Calculated properties

Within r2SCAN+rVV10 on rev-vdW-DF2 geometries, an ordered monolayer of the amine C10H6F17N (R-NH2 → RNH2*, R = 1H,1H,2H,2H-perfluorodecyl) on unmodified rhenium (0001) (areal density 3.05 nm⁻², 1-molecule supercell) (remark: this kind of calculation missed its lab check; such changes were mostly too negative) is found to have a change in work function on coating of -1.86 eV.

Within HISS, interstitial H in θ-aluminum(III) oxide (spin magnetic moments of 1 and 0 μB in charge states 0 and -1, respectively) (remark: one charge is never the lowest (negative U); from an extrapolated curve; such barriers missed their lab check, and real ones can be far lower) is found to have a classical capture barrier from the configuration-coordinate curves (hole capture at charge -1) of 0.40 eV.

SiH₂Cl₂* → SiH₂Cl* + Cl* on the Si-terminated NbSi₂(101̄2) surface with 7.8 CH₃/nm² preadsorbed (simulation cell of 1.53 nm² in the surface plane) was studied in optB88-vdW//rev-vdW-DF2 (remark: the same calculation in rev-vdW-DF2 missed its lab check on clean surfaces' barriers; the surface itself rearranges; the layer rearranges into a higher form than its reference, and a lower one may exist; may include a further rebuilding of the surface), where its reverse activation barrier from the separately adsorbed products equals 1.27 eV.

Within rev-vdW-DF2//r2SCAN+rVV10, Ru(EtCp)2 adsorbed on bare β-Si3N4(0001) (molecularly adsorbed at 0.67 per nm²) (remark: not checked against measurements; partly dissociated, with a bond stretched by over 18%; the surface is metastable, as it has a lower form) is found to have an adsorption energy (negative if bound) of -3.37 eV.

A Be–Sc defect pair (Be_Al–Sc_Al) in wurtzite aluminium nitride [P6₃mc, no. 186] (charge 0, spin 1/2, about C1 symmetry, nucleus: Be with 3 N at 1.68 to 1.74 Å, part of the defect, 2.6 Å from the atom with the most spin) was studied in DFT-HSE06, where its principal ⁹Be hyperfine value (smallest in size) equals -0.08 MHz, its principal ⁹Be hyperfine value (middle in size) equals 1.59 MHz and its principal ⁹Be hyperfine value (largest in size) equals 1.59 MHz.

Within PBEsol on rescaled r2SCAN geometries, cleavage through a sheet of Bi on Cu sites in the (111) plane of copper [Fm3̄m, no. 225] (bismuth sheet concentration 2.01/nm², equivalent to 1 in every 9 primitive planar cells, neutral supercell, split at an interlayer distance of 2.06 Å) (remark: not checked against measurements) is found to have a change in the rigid work of separation per Bi atom (from the pure crystal's) of -1.72 eV, a peak traction (in rigid separation, estimated at r2SCAN's peak opening) of 20.0 GPa and a relative change in the peak traction (from the pure crystal's, estimated at r2SCAN's peak opening) of -15.9 %.

The band of the rock of CH3 bonded to N (mixed with the antisymmetric N-C stretch of CH3 bonded to N; the 3rd highest in wavenumber of 3 such; 6 modes per cell) at the reacting site after the step S-H* + Hf(NMe2)4 → S-Hf(NMe2)3* + HNMe2 on Ge(100)-(2×1), with one SH and one H on each dimer, and every SH on the same side of the row (1.3 nm² cell) was studied in r2SCAN+rVV10 (remark: the product may have lower forms), where its harmonic wavenumber of the band's lowest mode equals 1077 cm-1 and its harmonic wavenumber of the band's highest mode equals 1098 cm-1.

Within r2SCAN+rVV10 on rescaled r2SCAN geometries, Br trapped at a vacancy of Ti in TiAlN₂ [I4₁/amd, no. 141] (neighbours of Br: 6 N, 3 Ti, 1 Al, one host Al hopped from its site into a site of Ti, vacancy creation counted, Br from Br₂ gas, removed Ti to the pure element) (remark: not checked against measurements) is found to have a solution energy (without zero-point energy) of 9.91 eV and a solution energy (with zero-point energy from r2SCAN) of 9.94 eV.

Within harmonic transition-state theory on optB88-vdW//rev-vdW-DF2, SiHCl₃* → SiCl₃* + H* on Ru/Si-terminated CsCl-type RuSi(110) with 7.2 Cl/nm² preadsorbed (simulation cell of 0.97 nm² in the surface plane) (remark: the same calculation in rev-vdW-DF2 missed its lab check on clean surfaces' barriers; the layer rearranges into a higher form than its reference, and a lower one may exist; a lower path may have been missed; DFT didn't follow the whole path; may be too fast, as any rise to the separated fragments isn't counted) is found to have a log10 of the forward rate constant in s⁻¹ (200 °C) of -0.9, a log10 of the forward rate constant in s⁻¹ (300 °C) of 1.3, a log10 of the forward rate constant in s⁻¹ (400 °C) of 2.9 and a log10 of the reaction probability per collision from the gas (300 °C, if the layer doesn't block it) of -10.5.

Within DFT-HSE06, tin on the zinc site near the interface of a-Al₂O₃ on a-InGaZn₄O₇ (1.4 Å deep in the a-InGaZn₄O₇ layer measured from interface 2, bonded to 4 O) (remark: one site in one model; shallow levels aren't counted; includes a wider rearrangement of the stack) is found to have a stable charge with the Fermi level at the VBM of amorphous InGaZn4O7 of 2 e and a stable charge with the Fermi level at the CBM of amorphous InGaZn4O7 of 0.00 e.

An O atom (neighbours Zn at 1.97 Å (which has 4 O), In at 2.18 Å (6 O), In at 2.21 Å (5 O), In at 2.27 Å (4 O); 2.56 Å from the defect) at an O vacancy with one H 3.7 Å away (charge 0; as H on metal; the missing O was bonded to 2 In and 1 Ga; the metals nearest to the vacant site are In at 2.0 Å, Zn at 2.2 Å, Zn at 2.6 Å, Zn at 2.7 Å and Ga at 2.9 Å) in a-InGaZnO₄ cooled at a rate of 270 × 10¹² K/s was studied in DFT-r2SCAN (remark: not checked against measurements; a learned potential made the glass; it may ionize in a larger cell), where its isotropic ¹⁷O hyperfine coupling equals -138 MHz, its principal ¹⁷O hyperfine value (smallest in size) equals -124 MHz, its principal ¹⁷O hyperfine value (middle in size) equals -125 MHz and its principal ¹⁷O hyperfine value (largest in size) equals -166 MHz.

A Mn–vacancy defect pair (Mn_Ga–V_Ga) in hexagonal gallium mononitride (charge -2, spin 3/2, about Cs symmetry, nucleus: Ga with 4 N at 1.94 to 1.96 Å, 3.21 Å from the atom with the most spin, mean of 2 alike) was studied in DFT-HSE06 (remark: may be spin-contaminated; the isotropic part lacks core polarization), where its principal ⁶⁹Ga hyperfine value (smallest in size) equals 6.52 MHz, its principal ⁶⁹Ga hyperfine value (middle in size) equals 6.72 MHz and its principal ⁶⁹Ga hyperfine value (largest in size) equals 8.46 MHz.

Within r2SCAN ΔSCF on r2SCAN+rVV10 geometries, a surface W atom (bonded to 10 W, and to N of the adsorbate; 0.2 Å above the adsorbate-free surface's top heavy atom; one of 3 alike) beside reacted Mo(NtBu)2(NMe2)2 (split into C10H24MoN3 (on W) and C2H6N (on W)) on W(110) (clean surface) (adsorbate coverage of 0.67 per nm²) (remark: its lab check passed, but had no case like this; other products may be lower) is found to have a core-level W 4f7/2 binding energy (from the Fermi level, calibrated to one measured line) of 31.35 eV, a core-level W 4f7/2 binding-energy shift (relative to the substrate's own line) of -0.04 eV, an initial-state part of the W 4f7/2 shift (relative to the substrate's own line) of 0.10 eV and a final-state (screening) part of the W 4f7/2 shift (relative to the substrate's own line) of -0.14 eV.

the monoclinic polymorph of ZrO₂ (space group P21/c) (εxx = εyy = +1% referred to the polar phase's (101) plane, this phase's own lowest-energy orientation) was studied in HSE06 on r2SCAN+rVV10 geometries (remark: not checked against measurements), where its calculated band gap equals 5.56 eV.

An In-for-Hf substitution in ferroelectric orthorhombic hafnium(IV) oxide (charge 0, spin 1/2, about C1 symmetry, nucleus: In with 7 O at 2.07 to 2.47 Å, part of the defect, 2.47 Å from the atom with the most spin) was studied in PBEsol on HSE06 geometries (remark: a lower, rearranged state exists; the electron may be partly the host's own), where its quadrupole coupling eQVzz/h of ¹¹⁵In equals -140 MHz and its net spin on the atom (in its Voronoi cell) equals 0.002 electrons.

P on Ga's site at the Ga core of the 90° Shockley partial in gallium monoarsenide [F4̄3m, no. 216] (Burgers vector 1/6⟨112⟩, line along ⟨110⟩, glide plane (111), core structure: glide set, with the double-period reconstruction, one defect per 16.0 Å of line) was studied in DFT-r2SCAN, where its distance from P to its nearest atom (at the core, charge +2) equals 2.36 Å, its Löwdin charge of P (at the core, charge +2) equals 0.20 e, its distance of its best site from the core's centre (charge +2) equals 1.0 Å and its excess Voronoi volume of its best site in the clean core (charge +2) equals -0.3 %.

Within DD-RSH-CAM, a B-for-O substitution in zircon-type ZrSiO₄ (remark: a charge may not be stable) is found to have an emission width at 300 K (hole capture at charge +2) of 1.01 eV.

The ligand transfer F* + HI → I* + HF, which hands I to the added Al atom (originally bonded to 5 F) on α-AlF₃(011̄2) with an added AlF₃ monomer (lateral cell area of 1.92 nm²) was studied in ωB97M-V//r2SCAN+rVV10 (remark: not checked against measurements), where its adsorption energy before reaction (negative if bound) equals -0.80 eV, its reaction energy (from the separated reactants to the separated products) equals 0.46 eV, its reaction energy (from the separated reactants to the adsorbed products, before desorption) equals -0.02 eV and its desorption energy of the gaseous product equals 0.48 eV.

neutral aqueous hydrolysis of Sc(OH)F(H₂O)–OSc(OH)₂(H₂O) (a cluster mimicking Sc₂O₃) at the Sc–O bond (microsolvated by 3 additional waters, hydrolysis in pure water) was studied in B3LYP-D4/C-PCM (remark: this method missed its lab check; the metal has fewer neighbors than in many solids, so may react far more easily than its film; the metal may hold too few waters; ωB97M-V's barriers on metals are below measured ones; forms with a further bridge, which can be much lower, were left out), where its Gibbs energy rise at 25 °C (between the two points that set ωB97M-V's barrier) equals 34.2 kJ/mol.

NO on EtCp-precovered Rh(111) (1.9 EtCp/nm²) (simulation cell of 1.57 nm² in the surface plane) was studied in RPBE//rev-vdW-DF2 (remark: the same calculation in rev-vdW-DF2 missed its lab check on clean surfaces; the clean surface's cell may differ in width), where its change in adsorption energy from the clean surface (positive if weaker) equals 0.01 eV.

Within optB86b-vdW, a parallel WSi₂N₄ bilayer with the top layer sliding from AbBcBbA BcCaCcB to AbBcBbA CaAbAaC stacking (P = 1 GPa along the layer normal, ABC notation starting at the bottom, uppercase for anion sites) (remark: not checked against measurements) is found to have a lattice constant (fixed at the lone layer's) of 2.908 Å, a change in the electrostatic potential step (vacuum above minus below) of -349.5 mV, a switchable 2D polarization (half the magnitude of the change in the vertical dipole per area) of 1.547 pC/m, a peak interlayer shear stress of 630 MPa, a 2D elastic constant C11 of one layer of 559.0 N/m and a 2D elastic constant C12 of one layer of 156.9 N/m.

interstitial H near the interface of pseudomorphic In0.5Ga0.5P on GaAs(001) (5.3 Å into the In0.5Ga0.5P from interface 1, bonded to 1 P at charge +1, bonded to 1 Ga at charge -1) was studied in DFT-HSE06 (remark: one site in one model; its depth differs with its charge), where its net spin moment (charge state +1) equals 0.00 μB, its length of the H atom's shortest bond, to P (charge state +1) equals 1.417 Å and its intrinsic atomic orbital (IAO) charge of the H atom (charge state +1) equals -0.02 e.

Within HSE06 on r2SCAN geometries, interstitial F at the Si core of the Lomer edge dislocation in SiC [F-43m] (Burgers vector 1/2⟨110⟩, line along ⟨110⟩, glide plane (001), core structure: 5/7 ring, one defect per 12.3 Å of line) (remark: the same calculation in r2SCAN missed its lab check in Si; the crystal between the cell's cores is strongly sheared) is found to have a binding energy to the dislocation (positive if they attract, Fermi level 0.34 eV above the valence band) of 4.83 eV and a binding energy to the dislocation (positive if they attract, Fermi level 2.18 eV above the valence band) of 3.12 eV.

Within DFT-r2SCAN, an As-for-O substitution in bixbyite diindium trioxide [Ia3̄, no. 206] (spin magnetic moments of 1 and 0 μB in charge states +2 and +1, respectively) (remark: it has rearranged away from the named sites; one charge is never the lowest (negative U); such values missed their lab check) is found to have a relaxation energy (charge +2, from the geometry of charge +1) of 0.65 eV, a Huang Rhys factor (charge +2, from the geometry of charge +1) of 21, an effective phonon energy (charge +2, along the +2/+1 configuration coordinate) of 24 meV, a relaxation energy (charge +1, from the geometry of charge +2) of 0.71 eV, a Huang Rhys factor (charge +1, from the geometry of charge +2) of 22 and an effective phonon energy (charge +1, along the +2/+1 configuration coordinate) of 26 meV.